Simulation summary

With PET-OMat-S (machine-learned potential), we obtain for the (100) facet of AgCuAs2Te2 [Pmn2_1, orthorhombic] (6.5 Å thin film) a surface energy σ of 0.2 J/m².

With SCAN, we obtain for the (110) facet of Sc2GaAlN4 [P4/mmm, tetragonal] (6.5 Å thin film) (remark: doubtful: it includes the strain energy of another functional's geometry) a surface energy σ of 1.1 J/m².

Calculations on the (100) surface of MgSc2Ga2 [P4/mbm] (7.2 Å film) with r²SCAN yield a surface energy σ of 1.6 J/m².

Calculations on the (001) facet of CoNi4 [C2/m, monoclinic] (15.7 Å thin film) with WC (remark: doubtful: it includes the strain energy of another functional's geometry) yield a surface energy σ of 3.0 J/m².

Calculations on the (010) facet of GaAlAsSb [Cm, monoclinic] (4.2 Å thin film) with PET-OMat-S (machine-learned potential) yield a surface energy σ of 0.4 J/m².

Calculations on the (100) facet of umangite (Cu3Se2) (9.4 Å thin film) with r²SCAN+D3(BJ) (remark: doubtful: it includes the strain energy of another functional's geometry) yield a surface energy σ of 1.4 J/m².

With MACE-MPA-0 (machine-learned potential), we obtain for the (11-20) facet of Pb2SnCd2S5 [R3m, rhombohedral] (6.0 Å thin film) a surface energy σ of 0.3 J/m².

Calculations on the (11-20) facet of Zr2CN [R-3m, rhombohedral] (9.9 Å thin film) with GGA-PBE yield a surface energy σ of 3.0 J/m².

Calculations on the (100) facet of WMnAs [P4/nmm, tetragonal] (3.8 Å thin film) with GGA-PBE (remark: doubtful) yield a surface energy σ of 1.4 J/m².

Calculations on the (100) facet of Ni4As3Bi [Imm2, orthorhombic] (3.7 Å thin film) with r²SCAN (remark: doubtful: it includes the strain energy of another functional's geometry) yield a surface energy σ of 0.5 J/m².

With r²SCAN, we obtain for the (010) facet of Cu2GeSe3 [Cc, monoclinic] (11.9 Å thin film) a surface energy σ of 0.4 J/m².

Calculations on the (010) facet of Ta3WMo2 [Amm2, orthorhombic] (9.6 Å thin film) with r²SCAN yield a surface energy σ of 3.5 J/m².

With PET-OMAD-S (machine-learned potential), we obtain for the (001) facet of rocksalt AgCl (10.9 Å thin film) a surface energy σ of 0.2 J/m².

Calculations on the (010) facet of HfSn3O8 [Cmmm, orthorhombic] (3.4 Å thin film) with r²SCAN (remark: doubtful: it includes the strain energy of another functional's geometry) yield a surface energy σ of 2.0 J/m².

With r²SCAN+D4, we obtain for the (010) facet of In4AlP3Sb2 [R3m, rhombohedral] (8.6 Å thin film) (remark: doubtful: it includes the strain energy of another functional's geometry) a surface energy σ of 0.6 J/m².

With SCAN, we obtain for the (110) facet of chalcopyrite ZnSnAs2 (8.3 Å thin film) (remark: doubtful: it includes the strain energy of another functional's geometry) a surface energy σ of 0.7 J/m².

Calculations on the (100) facet of InAl2Sb3 [I-4m2, tetragonal] (8.9 Å thin film) with r²SCAN yield a surface energy σ of 0.6 J/m².

With r²SCAN, we obtain for the (110) facet of CuTlSe2 [I-42d, tetragonal] (8.3 Å thin film) a surface energy σ of 0.3 J/m².

With LDA, we obtain for the (110) facet of rocksalt PbS (18.8 Å thin film) (remark: doubtful: it includes the strain energy of another functional's geometry) a surface energy σ of 0.6 J/m².

Calculations on the (11-20) facet of Mg3P2 [P-3m1, trigonal] (12.4 Å thin film) with PBE+D3 (remark: doubtful: it includes the strain energy of another functional's geometry) yield a surface energy σ of 1.1 J/m².

Calculations on the (11-20) facet of Li2TaNbO6 [R-3, rhombohedral] (10.4 Å thin film) with GGA-PBE yield a surface energy σ of 0.8 J/m².

With r²SCAN+rVV10, we obtain for the (100) facet of t-ZrO2 (9.0 Å thin film) (remark: doubtful: it includes the strain energy of another functional's geometry) a surface energy σ of 1.9 J/m². In experiments on ZrO2 (tetragonal, P42/nmc), the mean surface energy is 0.9 J/m² (nanostructure, surface enthalpy, nanocrystalline samples, area from XRD crystallite size, oxide melt solution calorimetry).

Calculations on the (100) facet of LaFeSi [P4/nmm, tetragonal] (10.1 Å thin film) with r²SCAN (remark: doubtful) yield a surface energy σ of 1.5 J/m².

With GGA-PBEsol, we obtain for the (100) facet of rutile HfO2 (9.6 Å thin film) a surface energy σ of 1.4 J/m².

With PET-OMAD-S (machine-learned potential), we obtain for the (010) facet of Nb2AsP [Imm2, orthorhombic] (5.1 Å thin film) a surface energy σ of 2.6 J/m².

Calculations on the (100) facet of CoFe [Cmmm, orthorhombic] (4.2 Å thin film) with GGA-PBE (remark: doubtful: it includes the strain energy of another functional's geometry) yield a surface energy σ of 2.9 J/m².

With GGA-PBEsol, we obtain for the (11-20) facet of alpha-GaN (4.8 Å thin film) a surface energy σ of 2.0 J/m².

Calculations on the (11-20) facet of YScIn2N4 [R-3m, rhombohedral] (5.0 Å thin film) with MACE-MPA-0 (machine-learned potential) yield a surface energy σ of 1.7 J/m².

With GGA-PBEsol, we obtain for the (100) surface of W4Mo [C2/m] (6.4 Å film) a surface energy σ of 4.0 J/m².

Calculations on the (11-20) facet of PbSnSTe [R3m, rhombohedral] (8.8 Å thin film) with PET-MAD-S 1.6 (machine-learned potential) yield a surface energy σ of 0.2 J/m².

Calculations on the (11-20) facet of Al2NP [P3m1, trigonal] (10.5 Å thin film) with PET-OMat-S (machine-learned potential) yield a surface energy σ of 0.2 J/m².

Calculations on the (001) surface of WMo2 [Fmmm] (13.4 Å film) with GGA-PBEsol yield a surface energy σ of 3.2 J/m².